Computed values

Q: What does r²SCAN give for MgTi3N4 (Pm-3m)?
A: The volume per atom is 9.5 Å^3/atom.

Task: estimate the r²SCAN result for Cs2Au (Pbcn, No. 60).
Answer: volume per atom 64.8 Å^3/atom

Q: What does r²SCAN give for Sc2RuSi (Fm-3m, No. 225)?
A: The volume per atom is 16.8 Å^3/atom.

Task: estimate the HSE06+D3 result for Y2Te3 (Immm, No. 71).
Answer: volume per atom 32.8 Å^3/atom

Task: estimate the r2SCAN+rVV10 result for Rb2CdSnTe4 (I-42m, No. 121).
Answer: volume per atom 35.9 Å^3/atom

Q: What does r2SCAN+rVV10 give for K2PdV2O7 (C2/c, No. 15)?
A: The volume per atom is 15.4 Å^3/atom.

Q: What does r2SCAN+U give for Li2NiSnO4 (P2/m)?
A: The volume per atom is 9.8 Å^3/atom.

Q: What does r²SCAN give for Ca3SnS4 (Pm-3m, No. 221)?
A: The volume per atom is 23.6 Å^3/atom.